First-principles data

CoPdNi4 [Pm] was studied in DFT (PBEsol), where its ⟨d⟩ from the Pd site to its 12 NNs equals 2.539 Å.
Within DFT (PBEsol), Co10CuPd [Cm] is found to have a ⟨d⟩ from the Pd site to its 12 NNs of 2.516 Å.
Within DFT (PBEsol), CoInPd4 [Pm] is found to have a ⟨d⟩ from the Pd site to its 12 NNs of 2.757 Å.
Pd3Co4Ni [Pm] was studied in DFT (PBEsol), where its ⟨d⟩ from the Pd site to its 12 NNs equals 2.625 Å.
FeCoPd4 [P21/m] was studied in r2SCAN meta-GGA, where its ⟨d⟩ from the Pd site to its 12 NNs equals 2.712 Å.
Within DFT (PBEsol), PdPt2Ni4 [C2/m] is found to have a ⟨d⟩ from the Pd site to its 12 NNs of 2.686 Å.
PdNi2 [C2/m] was studied in DFT (PBEsol), where its ⟨d⟩ from the Pd site to its 12 NNs equals 2.591 Å.
Within DFT (PBEsol), PdPt2Ni8 [C2/m] is found to have a ⟨d⟩ from the Pd site to its 12 NNs of 2.550 Å.
Y2CoIr2Pd [C2/m] was studied in r2SCAN meta-GGA (remark: not the ground state), where its ⟨d⟩ from the Pd site to its 12 NNs equals 2.887 Å.
Mn3Fe3Pd2Ni4 [P2/m] was studied in DFT (PBEsol), where its ⟨d⟩ from the Pd site to its 12 NNs equals 2.613 Å.
Pd6Pt [C2/m] was studied in r2SCAN meta-GGA, where its ⟨d⟩ from the Pd site to its 12 NNs equals 2.766 Å.